Calculated properties

protonolysis reaction Al(CH3)2Cl + HN(CH3)2 → Al(N(CH3)2)(CH3)Cl + CH4 in the gas phase by PBE0-D3(BJ)//ωB97X-D3(BJ) (remark: the same calculation in ωB97M-V missed its lab check on activation energies) -> activation enthalpy at 298 K (from separated reactants, singlet path) -4.4 kJ/mol
ligand redistribution GaH2F(g) + SiH4(g) → GaH3(g) + SiH3F(g) by r2SCAN-D4//ωB97X-D3(BJ) (remark: not checked against measurements) -> activation enthalpy at 298 K (from separated reactants, singlet path) 11.1 kJ/mol
gas-phase reaction NiHI → Ni + HI by CCSD(T)//PBE0-D3(BJ) (remark: not checked against measurements; the saddle lies below the separated products; a large T1 diagnostic; the program warned about an electronic state) -> activation enthalpy at 298 K (one step) 161.9 kJ/mol
the gas-phase ligand exchange PtF6 + Ga(CH3)3 → Pt(CH3)F5 + Ga(CH3)2F by PBE0-D3(BJ)//ωB97X-D3(BJ) (remark: not checked against measurements; the saddle lies below the separated products; a far lower saddle may exist; strong spin-orbit coupling is left out) -> activation enthalpy at 298 K (from separated reactants, triplet path) -227.9 kJ/mol
gas-phase silylation NiCp(NO) + SiH4 → Ni(SiH3)(NO) + CpH by PBE0-D3(BJ)//ωB97X-D3(BJ) (remark: not checked against measurements; the saddle lies below the separated products; spin-contaminated) -> activation enthalpy at 298 K (from separated reactants, singlet path) 149.3 kJ/mol
gas-phase proton-transfer reaction TiCl3I + HI → TiCl2I2 + HCl by ωB97M-V//ωB97X-D3(BJ) (remark: this method missed its lab check on activation energies) -> activation enthalpy at 298 K (from separated reactants, singlet path) 72.3 kJ/mol
the gas-phase abstraction RuH2(PF3)4 + H → RuH(PF3)4 + H2 by r2SCAN-D4//ωB97X-D3(BJ) (remark: the same calculation in ωB97M-V missed its lab check on activation energies) -> activation enthalpy at 298 K (from separated reactants, doublet path) -14.1 kJ/mol
gas-phase abstraction Ru(cod)(CO)3 + O → Ru(cyclo[CH2CH2CHCHCH2CHCHCH])(CO)3 + OH, cod: 1,5-cyclooctadiene by PW6B95-D3(BJ)//ωB97X-D3(BJ) (remark: the same calculation in ωB97M-V missed its lab check on activation energies; the saddle lies below the separated products) -> activation enthalpy at 298 K (from separated reactants, triplet path) -106.0 kJ/mol
gas-phase silylation reaction NiCl2 + SiHCl3 → Ni(SiCl3)Cl + HCl by CCSD(T)//ωB97X-D3(BJ) (remark: not checked against measurements; its basis overbinds saddles with such heavy atoms, so the barrier is probably too low) -> activation enthalpy at 298 K (from separated reactants, triplet path) 113.9 kJ/mol
ligand redistribution WBr5(g) + SiH(CH3)3(g) → WHBr4(g) + SiBr(CH3)3(g) by PBE0-D3(BJ)//ωB97X-D3(BJ) (remark: not checked against measurements; strong spin-orbit coupling is left out) -> activation enthalpy at 298 K (from separated reactants, doublet path) 9.3 kJ/mol
gas-phase abstraction Ru(CH2CHCH2)2(cod) + OH → Ru(cyclo[CH2CH2CHCHCH2CHCHCH])(CH2CHCH2)2 + H2O, cod: 1,5-cyclooctadiene by r2SCAN-D4//ωB97X-D3(BJ) (remark: the same calculation in ωB97M-V missed its lab check on activation energies) -> activation enthalpy at 298 K (from separated reactants, doublet path) -33.5 kJ/mol
gas-phase proton-transfer reaction Ti(CH3O)2F2 + CH3OH → Ti(CH3O)3F + HF by PW6B95-D3(BJ)//ωB97X-D3(BJ) (remark: the same calculation in ωB97M-V missed its lab check on activation energies; the saddle lies below the separated products) -> activation enthalpy at 298 K (from separated reactants, singlet path) 19.7 kJ/mol
gas-phase proton-transfer reaction Sn(CH3)2F2 + HF → Sn(CH3)F3 + CH4 by PBE0-D3(BJ)//ωB97X-D3(BJ) (remark: the same calculation in ωB97M-V missed its lab check on activation energies) -> activation enthalpy at 298 K (from separated reactants, singlet path) 88.0 kJ/mol
oxidative addition reaction PtCl2(CO) + HF → PtHCl2F(CO) in the gas phase by PBE0-D3(BJ)//ωB97X-D3(BJ) (remark: the same calculation in ωB97M-V missed its lab check on activation energies) -> activation enthalpy at 298 K (from separated reactants, singlet path) 110.1 kJ/mol
the gas-phase protolysis Rh(EtCp)(chd) + PH3 → Rh(PH2)(chd) + EtCpH, EtCpH: 1-ethylcyclopentadiene, chd: 1,3-cyclohexadiene by PW6B95-D3(BJ)//ωB97X-D3(BJ) (remark: the same calculation in ωB97M-V missed its lab check on activation energies; the saddle lies below the separated products) -> activation enthalpy at 298 K (from separated reactants, singlet path) 116.1 kJ/mol
the gas-phase protolysis SiF4 + CH3SH → SiF3SCH3 + HF by r2SCAN-D4//ωB97X-D3(BJ) (remark: the same calculation in ωB97M-V missed its lab check on activation energies) -> activation enthalpy at 298 K (from separated reactants, singlet path) 132.3 kJ/mol
gas-phase oxidative addition Rh(EtCp) + H2O → RhH(EtCp)(OH) by r2SCAN-D4//ωB97X-D3(BJ) (remark: the same calculation in ωB97M-V missed its lab check on activation energies) -> activation enthalpy at 298 K (from separated reactants, triplet path) -10.2 kJ/mol
gas-phase proton-transfer reaction Ga(C2H5)3 + CH3SH → Ga(C2H5)2(CH3S) + C2H6 by r2SCAN-D4//ωB97X-D3(BJ) (remark: the same calculation in ωB97M-V missed its lab check on activation energies) -> activation enthalpy at 298 K (from separated reactants, singlet path) 10.3 kJ/mol
the gas-phase silylation Ti(CH3CH(CH3)O)4 + SiH4 → Ti(CH3CH(CH3)O)3(SiH3) + CH3CH(CH3)OH by r2SCAN-D4//ωB97X-D3(BJ) (remark: not checked against measurements; the saddle lies below the separated products) -> activation enthalpy at 298 K (from separated reactants, singlet path) 142.0 kJ/mol
V(N(CH3)2)4 + SiH4 → V(N(CH3)2)3(SiH3) + HN(CH3)2 (silylation, gas phase) by PBE0-D3(BJ)//ωB97X-D3(BJ) (remark: not checked against measurements) -> activation enthalpy at 298 K (from separated reactants, doublet path) 115.4 kJ/mol
gas-phase oxidative addition Rh(EtCp)(CO) + HF → RhH(EtCp)F(CO) by r2SCAN-D4//ωB97X-D3(BJ) (remark: the same calculation in ωB97M-V missed its lab check on activation energies) -> activation enthalpy at 298 K (from separated reactants, singlet path) -21.6 kJ/mol
ligand-exchange reaction Si(CH3)3(N(CH3)2) + GeH4 → SiH(CH3)2(N(CH3)2) + GeH3CH3 in the gas phase by r2SCAN-D4//ωB97X-D3(BJ) (remark: not checked against measurements) -> activation enthalpy at 298 K (from separated reactants, singlet path) 302.5 kJ/mol
gas-phase abstraction Ru(cod)(CO)3 + NH2 → Ru(cyclo[CH2CH2CHCHCH2CHCHCH])(CO)3 + NH3, cod: 1,5-cyclooctadiene by r2SCAN-D4//ωB97X-D3(BJ) (remark: the same calculation in ωB97M-V missed its lab check on activation energies) -> activation enthalpy at 298 K (from separated reactants, doublet path) -14.9 kJ/mol
gas-phase ligand exchange Ni(dmap)2 + AlH3 → NiH(dmap) + AlH2(dmap), dmap: 1-dimethylamino-2-propoxide by ωB97M-V//ωB97X-D3(BJ) (remark: not checked against measurements; the saddle lies below the separated products; spin-contaminated) -> activation enthalpy at 298 K (from separated reactants, singlet path) -152.7 kJ/mol
ligand redistribution Si(CH2CH3)2(CH3)2(g) + Zn(C2H5)2(g) → Si(CH2CH3)3(CH3)(g) + Zn(C2H5)(CH3)(g) by PW6B95-D3(BJ)//ωB97X-D3(BJ) (remark: not checked against measurements) -> activation enthalpy at 298 K (from separated reactants, singlet path) 202.0 kJ/mol
gas-phase proton-transfer reaction WOCl3I + HI → WOCl2I2 + HCl by PW6B95-D3(BJ)//ωB97X-D3(BJ) (remark: the same calculation in ωB97M-V missed its lab check on activation energies) -> activation enthalpy at 298 K (from separated reactants, singlet path) 41.0 kJ/mol
gas-phase proton-transfer reaction Mo(NH2)Cl4 + NH3 → Mo(NH2)2Cl3 + HCl by ωB97M-V//ωB97X-D3(BJ) (remark: this method missed its lab check on activation energies) -> activation enthalpy at 298 K (from separated reactants, doublet path) 23.1 kJ/mol
gas-phase ligand transfer SiHCl3 + Si(CH3)3N(CH3)2 → SiHCl2N(CH3)2 + SiCl(CH3)3 by PW6B95-D3(BJ)//ωB97X-D3(BJ) (remark: not checked against measurements; part of the path wasn't followed, so the barrier may be higher) -> activation enthalpy at 298 K (from separated reactants, singlet path) 78.4 kJ/mol
gas-phase proton-transfer reaction Ti(OH)I3 + H2O → Ti(OH)2I2 + HI by PW6B95-D3(BJ)//ωB97X-D3(BJ) (remark: the same calculation in ωB97M-V missed its lab check on activation energies; a structure keeps a stray imaginary mode) -> activation enthalpy at 298 K (from separated reactants, singlet path) 35.3 kJ/mol
ligand redistribution SiF4(g) + TiCl4(g) → SiClF3(g) + TiCl3F(g) by r2SCAN-D4//ωB97X-D3(BJ) (remark: not checked against measurements) -> activation enthalpy at 298 K (from separated reactants, singlet path) 85.3 kJ/mol
gas-phase silylation reaction TaI5 + Si2Cl6 → Ta(SiCl3)I4 + SiCl3I by ωB97M-V//ωB97X-D3(BJ) (remark: not checked against measurements) -> activation enthalpy at 298 K (from separated reactants, singlet path) 176.4 kJ/mol
gas-phase oxidative addition Ir(EtCp)(CO) + CH4 → IrH(EtCp)(CH3)(CO) by PBE0-D3(BJ)//ωB97X-D3(BJ) (remark: the same calculation in ωB97M-V missed its lab check on activation energies; strong spin-orbit coupling is left out) -> activation enthalpy at 298 K (from separated reactants, triplet path) 134.0 kJ/mol